Y₂Cu₃RhB₄C₂ in No. 21; TM (remark: doubtful: it includes the strain energy of another functional's geometry); ΔEf: -0.39 eV per atom
SnSi₂C₃ in No. 156; r²SCAN+rVV10; ΔEf: 0.64 eV per atom
SrNS₄ in No. 2; WC; ΔEf: -0.62 eV per atom
CsTlSnF6 in P312; DFT-r2SCAN; ΔEf: -2.70 eV per atom
Cr₂Ru in No. 227; DFT-PBEsol; ΔEf: 0.03 eV per atom
AlBNAs in No. 156; r²SCAN+rVV10; ΔEf: -0.23 eV per atom
PdCo₃Ni₃ in No. 160; BEEF-vdW (remark: doubtful: it includes the strain energy of another functional's geometry); ΔEf: 0.08 eV per atom
K₂TaI₆ in No. 225; DFT (LDA); ΔEf: -1.19 eV per atom
Ce₂HfN₂S₂ in No. 139; DFT-PBEsol; ΔEf: -1.85 eV per atom
Fr₂KGaCl₆ in No. 225; PET-MAD-S 1.6 (machine-learned potential); ΔEf: -1.95 eV per atom
C₂H₃HgClN in No. 11; r²SCAN+D3(BJ); ΔEf: 0.01 eV per atom
LaCeCu₂Si₂ in No. 164; DFT-PBEsol; ΔEf: -0.58 eV per atom
ordered Hf₀.₈Zr₀.₂S₁.₂Se₀.₈ in No. 156; r²SCAN+D3(BJ); ΔEf: -1.76 eV per atom
BaZnPbGa₂ in No. 44; rMS-RPBEl; ΔEf: -0.36 eV per atom
LaRh₆Ge₄ in No. 187; rMS-RPBEl (remark: doubtful: it includes the strain energy of another functional's geometry); ΔEf: -0.82 eV per atom
VRu₄Ge₃ in No. 139; PET-OMat-S (machine-learned potential); ΔEf: -0.25 eV per atom